A Ni atom occupying a B lattice site (Ni<sub>B</sub>) in monoclinic Al<sub>7</sub>BN<sub>8</sub> in Cm, monoclinic (ordered alloy) was studied in hybrid DFT (HSE06) (remark: this method missed its lab check on levels), where its PL FWHM (300 K, electron capture, initial charge 0) equals 0.61 eV.
Within DD-RSH-CAM, a W atom occupying a Mg lattice site (W<sub>Mg</sub>) in orthorhombic MgZnO<sub>2</sub> (magnesium zinc oxide) in Pmc2<sub>1</sub>, orthorhombic (ordered alloy) is found to have an emission linewidth at 300 K for hole capture by the +2 charge state of 0.79 eV.
Bi on Al's site in luzonite Ga3AlAs4 (an ordered alloy) was studied in hybrid DFT (HSE06), where its emission linewidth at 300 K for hole capture by the 0 charge state equals 0.19 eV.
Within hybrid DFT (HSE06), a Ru atom occupying a Mg lattice site (Ru<sub>Mg</sub>) in tetragonal MgZnSe<sub>2</sub> (magnesium zinc selenide) in P-4m2, tetragonal (ordered alloy) is found to have an emission linewidth at 300 K for hole capture by the -1 charge state of 0.27 eV.
Within hybrid DFT (HSE06), a Ti atom occupying a Zn lattice site (Ti<sub>Zn</sub>) in cubic MgZn<sub>3</sub>Se<sub>4</sub> (magnesium zinc selenide) in P-43m, cubic (ordered alloy) (remark: this method missed its lab check on levels) is found to have an emission linewidth at 300 K for hole capture by the 0 charge state of 0.33 eV.
Ge on Al's site in Al4Sb3As in P-43m (an ordered alloy) was studied in hybrid DFT (HSE06) (remark: a lower state may be missing; a charge may not be stable; this method missed its lab check on levels), where its emission linewidth at 300 K for hole capture by the 0 charge state equals 0.22 eV.
Zr on Mg's site in MgAl2O4 spinel in Fd-3m was studied in DD-RSH-CAM, where its emission linewidth at 300 K for hole capture by the +1 charge state equals 0.87 eV.
Within hybrid DFT (HSE06), a Pd atom occupying a Ge lattice site (Pd<sub>Ge</sub>) in orthorhombic GeSe is found to have a PL FWHM (300 K, electron capture, initial charge 0) of 0.26 eV.